{"formula": "AlB2-type TiB₂", "xc": "r²SCAN", "density [g/cm³]": 4.52, "cohesive energy [eV/atom]": 6.80, "states at Fermi level [per eV per atom]": 0.128, "expt.": "density = 4.48 g/cm³ (ceramic), cohesive energy = 445 kcal/mol (derived from the formation enthalpy)"}
{"formula": "Fe₄CoRh₃", "sg": "Im3̄m", "xc": "r²SCAN", "density [g/cm³]": 9.43, "energy above competing phases [meV/atom]": 25, "cohesive energy [eV/atom]": 5.17, "states at Fermi level [per eV per atom]": 0.80}
{"formula": "α-N₂O₄", "case": "without spin polarization", "xc": "r2SCAN+rVV10", "density [g/cm³]": 2.09, "cohesive energy [eV/atom]": 3.73, "expt.": "N2O4 (solid, Im-3): density = 1.979 g/cm³ (78 K)"}
{"formula": "Sc2S5", "sg": "C2/c", "xc": "r2SCAN+rVV10", "density [g/cm³]": 3.10, "energy above competing phases [meV/atom]": 63, "cohesive energy [eV/atom]": 4.92}
{"formula": "Bi4Fe2O9", "sg": "P1", "xc": "r2SCAN+rVV10", "density [g/cm³]": 7.76, "energy above competing phases [meV/atom]": 90, "cohesive energy [eV/atom]": 4.43}
{"formula": "DyCo₄B", "sg": "P6/mmm", "xc": "r²SCAN", "density [g/cm³]": 9.26, "energy above competing phases [meV/atom]": 54, "states at Fermi level [per eV per atom]": 0.99}
{"formula": "YCoMnO₅", "sg": "P4/mmm", "xc": "r2SCAN+U", "density [g/cm³]": 4.51, "energy above competing phases [meV/atom]": 263, "states at Fermi level [per eV per atom]": 0.22}
{"formula": "PtIn₂Te₅", "sg": "R3̄m", "xc": "r2SCAN+rVV10", "density [g/cm³]": 7.83, "energy above competing phases [meV/atom]": 34, "cohesive energy [eV/atom]": 3.38, "states at Fermi level [per eV per atom]": 0.25}
{"formula": "Na₂Os₂Sb₅", "sg": "Fmmm", "case": "without spin polarization", "xc": "r²SCAN", "density [g/cm³]": 7.44, "cohesive energy [eV/atom]": 3.38, "states at Fermi level [per eV per atom]": 0.604}
{"formula": "Sr₂BeIrO₆", "sg": "Fm3̄m", "xc": "r²SCAN", "density [g/cm³]": 7.08, "energy above competing phases [meV/atom]": 121, "cohesive energy [eV/atom]": 5.28}
{"formula": "SrO₂", "sg": "P4₃32", "xc": "r²SCAN", "density [g/cm³]": 2.74, "cohesive energy [eV/atom]": 4.21, "expt.": "SrO2 (tetragonal, I4/mmm): density = 4.78 g/cm³ (298 K)"}
{"formula": "Ni₂CoS₆", "sg": "Pbca", "xc": "r²SCAN", "density [g/cm³]": 4.56, "energy above competing phases [meV/atom]": 8, "cohesive energy [eV/atom]": 3.96, "states at Fermi level [per eV per atom]": 0.17}